Calculated properties

Sc<sub>3</sub>NiC<sub>4</sub> (#71) by r2SCAN => square root of the per-axis mean-square displacement (MSD) of Sc at 0 K 0.039 angstrom, square root of the per-axis mean-square displacement (MSD) of Ni at 0 K 0.037 angstrom, square root of the per-axis mean-square displacement (MSD) of C at 0 K 0.055 angstrom
Sr<sub>2</sub>LaSbO<sub>6</sub> (#14), hole transport by r2SCAN with spin–orbit coupling => S (300 K, doping 1e+18 cm⁻³) 722 uV/K, S (300 K, doping 1e+19 cm⁻³) 524 uV/K, S (300 K, doping 1e+20 cm⁻³) 328 uV/K, S (300 K, doping 1e+21 cm⁻³) 143 uV/K